formula & case & theory & nearest-neighbour distance d$_{NN}$ of Ce (neighbour: N), charge -2 [angstrom] & cerium displacement from the lattice site in the -2 charge state [angstrom] & nearest-neighbour distance d$_{NN}$ of Ce (neighbour: N), charge -3 [angstrom] & cerium displacement from the lattice site in the -3 charge state [angstrom] & nearest-neighbour distance d$_{NN}$ of Ce (neighbour: N), charge -4 [angstrom] & cerium displacement from the lattice site in the -4 charge state [angstrom] \\
\hline
alpha-silicon nitride & cerium substituting for silicon (CeSi), at the 6c position, 4 × N at ⟨d⟩ = 1.74 Å & DD-RSH-CAM & 2.40 & 2.23 & 2.47 & 2.29 & 2.27 & 0.45 \\